First-principles data

gaseous AlMe(NH2)2 (name: diamido(methyl)aluminium) was studied in binary-encounter-Bethe (BEB) theory on G0W0 levels//ωB97X-D3(BJ) (remark: not checked against measurements), where its total electron impact ionisation cross-section at 70 eV equals 12.0 Å², its total electron impact ionisation cross-section at 100 eV equals 11.6 Å², its total electron impact ionisation cross-section at 200 eV equals 9.07 Å², its total electron impact ionisation cross-section at 500 eV equals 5.25 Å² and its total electron impact ionisation cross-section at 1000 eV equals 3.17 Å². Bi on Si's site next to In on Si's site in diamond cubic Si [Fd-3m] (charge 0, atom: Si with 3 Si at 2.33 Å and 1 In at 2.49 Å, 2.5 Å from the defect) was studied in r2SCAN ΔSCF (remark: such values missed their lab check; one k-point can split like atoms by about 0.3 eV; the frozen core may make Si's shifts 10 to 20% too large), where its Si 2p XPS chemical shift relative to the defect-free host equals -0.49 eV, its initial-state Si 2p binding-energy shift with respect to the pristine crystal equals -0.43 eV and its final-state relaxation contribution to the Si 2p BE shift from the perfect-lattice value equals -0.06 eV. An N atom (bonded to 4 Ga at 1.93 to 1.97 Å; 3.2 Å from the defect's centre; 5.9 Å into the GaN from the interface at the N face (000-1) of GaN) at an N vacancy (charge -1; 6.0 Å into the GaN from the interface at the N face (000-1) of GaN) in a stack of Si3N4/GaN structure with polar interfaces was studied in HSE06 (remark: one small model of the interface), where its N IAO charge (ground state) equals -0.85 e. one H sitting in an O vacancy of amorphous In-Ga oxide having In:Ga = 1:1 (site average) was studied in HISS + transition-state theory with r2SCAN prefactors (remark: a learned potential made the glass; not checked against measurements; in r2SCAN it would probably ionise first at some sites), where its log10 of the hop rate (s⁻¹) for the lowest-barrier H jump between metal atoms, charge state +1, 100 °C equals -8.9 and its log10 of the hop rate (s⁻¹) for the lowest-barrier H jump between metal atoms, charge state +1, 250 °C equals -2.5. The etch step (*O)2SiF2 + H2O(g) → (*O)SiF2(OH) + *OH (H2O breaking the Si-O back bond; once the site has reacted with 2 HF) on bare α-quartz SiO2(0001), closed by siloxane bridges (1.44 nm^2 surface supercell) was studied in ωB97M-V//r2SCAN+rVV10 with a CCSD(T) cluster correction (remark: not checked against measurements), where its reactant adsorption energy before reaction (negative means binding) equals -0.31 eV and its E(product) − E(separated reactants) equals -0.19 eV. Within r2SCAN on HSE06 geometries, a platinum dopant on an aluminum site (Pt_Al) in AlN (charge +2, spin 1/2, about Cs symmetry, nucleus: Pt with 4 N at 1.97 to 2.03 Å, part of the defect and with the most spin) (remark: transition-metal guests' couplings missed their lab check; the orbital term is left out, and may be large; in a test radical the isotropic part was over 25% off the all-electron value) is found to have an anisotropic ¹⁹⁵Pt hyperfine coupling constant b (A∥ = a + 2b) of 261 MHz. oxygen adatom on CHC-precovered rhodium (111) (3.0 × 10¹⁴ CHC per cm²) (cell cross-section 1.01 nm^2) was studied in rev-vdW-DF2 (remark: this method missed its lab check on clean surfaces), where its reaction energy of formation from gaseous H2O and gaseous H2 equals 0.39 eV and its adsorption energy penalty vs. the clean surface (positive = weaker binding) equals 0.18 eV. Within r2SCAN, Cu_i migration in α-quartz GeO2 (path: the lowest for long-range travel along one line, charge +2) (remark: a rival form or path lies close; the supercell may bias an open shell's anisotropy; not checked against measurements) is found to have a diffusion barrier at -1.5% volume change under isotropic (hydrostatic) strain of 0.202 eV, a diffusion barrier at +1.5% volume change under isotropic (hydrostatic) strain of 0.185 eV, a migration energy at -2% biaxial strain in the (001) plane of 0.191 eV, a migration energy at +2% biaxial strain in the (001) plane of 0.196 eV, a minimum hopping barrier among orientations at ε = -1% under uniaxial stress σ ∥ [100] of 0.215 eV and a minimum hopping barrier among orientations at ε = +1% under uniaxial stress σ ∥ [100] of 0.203 eV. The reaction Ta-O + H2S → Ta-SH + H-O of one molecule with one Ta-O bond in vitreous Ta2O5 (one scissile bond of 1.84 Å selected for a low-lying transition state, with 6 O around the target Ta and 2 Ta around the leaving O, whose other bond is at 141° to it) was studied in r2SCAN on r2SCAN+rVV10 geometries (remark: the same calculation in r2SCAN+rVV10 missed its lab check on reaction energies; a learned potential made the glass; other bonds change too; the search is unsure in glasses with a metal; the attacked bond doesn't fully break), where its reaction energy relative to the gas-phase molecule and the pristine glass (negative = exothermic) equals 0.96 eV. Within HSE06 ΔSCF, an O atom (bonded to 3 Zr at 2.08 to 2.19 Å; 2.8 Å from the defect's centre; 4.0 Å into the amorphous ZrO2 from the interface) at an O vacancy (charge +2; 5.5 Å into the amorphous ZrO2 from the interface) in a stack of amorphous ZrO2/amorphous Al2O3 heterostructure (remark: atoms' shifts narrowly missed their lab check; one small model of the interface; includes a wider rearrangement of the stack) is found to have a change in the same atom's O 1s binding energy on introducing the defect of 0.08 eV. The band of the rock of NH2 bonded to Si (mixed with the motion of the slab's own bonds; 7 modes per cell) at the reacting site before the step N-H* + HfI4 → N-HfI3* + HI on β-Si3N4(0001) surface terminated with 6.0 NH2 and 6.0 NH per nm² (supercell cross-section 1.5 nm²) was studied in r2SCAN+rVV10 (remark: such values missed their lab check in r2SCAN+rVV10), where its lowest harmonic frequency in the band equals 869 cm-1, its highest harmonic frequency in the band equals 908 cm-1, its harmonic wavenumber for polarization perpendicular to the surface equals 900 cm-1 and its harmonic vibrational wavenumber for polarisation in the surface plane equals 877 cm-1. Within HSE06 on r2SCAN geometries, an O atom (bonded to 3 In and 1 Ga; 2.78 Å from the defect) at interstitial H (charge -1; as H on metal; nearest metals In at 1.9 Å, In at 2.2 Å, In at 2.7 Å, In at 2.8 Å and Ga at 2.9 Å) in amorphous indium gallium zinc oxide with an atomic ratio of In:Ga:Zn = 3:2:1 (remark: such values missed their lab check; a learned potential made the glass; usually not the lowest form at this charge) is found to have a ¹⁷O quadrupolar coupling constant C_Q of -3.24 MHz. An O atom (bonded to 2 Hf at 1.92 to 2.12 Å and 1 Mg at 1.95 Å; bonded to the added Mg; 3.4 Å into the monoclinic HfO2(001) from the electrode's outer plane) at Mg on Hf's site (2.9 Å into the monoclinic HfO2(001) from the electrode's outer plane) in a stack of monoclinic HfO2(001) sandwiched between Ti3AlC(001) electrodes was studied in r2SCAN ΔSCF (remark: atoms' shifts narrowly missed their lab check; one small model of the interface; the stack's own moments are left out), where its change in the same atom's O 1s binding energy on introducing the defect equals -0.41 eV. Within r2SCAN-D4//ωB97X-D3(BJ), the gas-phase ligand exchange Hf(N(CH3)2)4 + Al(CH3)2Cl → Hf(N(CH3)2)3Cl + Al(N(CH3)2)(CH3)2 (remark: not checked against measurements) is found to have a 298 K reaction enthalpy of -44.9 kJ/mol. Within r2SCAN, an extra Ga atom in amorphous HfO2 (charge +1, Fermi level at mid-gap, mean over cells' lowest sites) (remark: not checked against measurements; a learned potential made the glass; the glass settled further in some cells) is found to have an E_sol (ref. bulk Ga) of 0.87 eV and a formation energy with μ_Ga set to the energy of an isolated Ga atom of -1.97 eV. Within PBEsol on r2SCAN+rVV10 geometries, perovskite (BaZrO3)_8 containing 1 Zr-site Ta and 1 O-site N (most stable configuration found, fully relaxed, P4 symmetry, pseudocubic a ≤ b ≤ c) (remark: not checked against measurements; its symmetry isn't settled) is found to have a site-averaged aa component of the N Born effective charge tensor of -2.23 e, an average Born effective charge of N along the b axis of -2.23 e and an average dynamical effective charge of nitrogen in the c direction of -6.05 e. Within r2SCAN, interstitially incorporated W in amorphous Al3O3N (net charge +4, mean of per-cell minimum-energy sites) (remark: this method missed its lab check; a learned potential made the glass) is found to have a minimum interatomic distance to W of 1.86 Å. Within HSE06, interstitial H in amorphous In2O3 (in cells of 150 atoms) (150-atom model no. 1, EF = E_CBM, chemical potential from ½H2) (remark: a learned potential made the glass; the activation energy is too high, to judge by measurements on In-Ga-Zn oxides) is found to have a sum of the lowest formation energy and the long-range migration barrier, charge +1 of -0.47 eV. gaseous Ni(CO)3(SMe2) (name: tricarbonyl(dimethyl sulfide)nickel) was studied in binary-encounter-Bethe (BEB) theory on G0W0 levels//ωB97X-D3(BJ) (remark: not checked against measurements), where its total electron impact ionisation cross-section at 50 eV equals 20.3 Å², its total electron impact ionisation cross-section at 70 eV equals 22.4 Å², its total electron impact ionisation cross-section at 100 eV equals 22.8 Å², its total electron impact ionisation cross-section at 200 eV equals 19.6 Å², its total electron impact ionisation cross-section at 500 eV equals 12.5 Å² and its total electron impact ionisation cross-section at 1000 eV equals 7.83 Å². A magnesium dopant on a silicon site adjacent to antisite silicon on the carbon sublattice (Mg_Si–Si_C) in 4H-SiC [P6_3mc] (quasi-cubic (k) C and Si sites, total magnetic moment 1 μ_B for q = +1 and 0 μ_B for q = 0, metastable configuration for q = +1) was studied in HISS (remark: one charge is never the lowest (negative U); from an extrapolated curve; such barriers missed their lab check, and real ones can be far lower), where its hole capture barrier Eb (classical, CCD, initial charge state q = 0) equals 0.21 eV. Fe at the Σ3 (112)[1-10] symmetric tilt grain boundary in bcc Mo (one solute atom per 0.73 nm²) was studied in RPBE (remark: the same calculation in r2SCAN missed its lab check), where its E_seg at the most favorable segregation site, relative to a substitutional site in bulk Mo (negative if bound) equals -0.17 eV. Within HISS, interstitial F atom in the vicinity of the a-HfO2/a-InGaZnO4 interface (5.0 Å into the amorphous InGaZnO4 from interface 2, bonded to 1 In + 1 Zn at charge -1) (remark: one site in one model; shallow levels aren't counted) is found to have a stable charge state across the a-InGaZnO4 band gap of -1 e. F_N at the (111) CTB with a cation twin plane in cubic HfN [Fm-3m] was studied in r2SCAN (remark: not checked against measurements; the reference site may not be converged), where its E_seg at the site nearest the fault plane, negative for binding equals 0.031 eV, its E_seg at the most stable site near the fault, negative for binding equals -0.007 eV and its change in fault energy per 1% of sites, estimated for a dilute random solid solution equals 4.9 mJ/m². the dissociation of adsorbed SiH3Cl into adsorbed SiH2Cl and H on CO-precovered Co/Si-terminated CoSi(100) (3.4 CO/nm²) (cell cross-section 1.17 nm^2) was studied in harmonic transition-state theory on r2SCAN+rVV10//rev-vdW-DF2 (remark: the same calculation in rev-vdW-DF2 missed its lab check on clean surfaces' barriers; the slab's lower magnetic state isn't used), where its log10 of the site-normalized backward rate constant in s⁻¹ at unit coverages, 300 °C equals 8.5 and its log10 of the reactive sticking probability at 300 °C, assuming no blocking by the layer equals 0.0.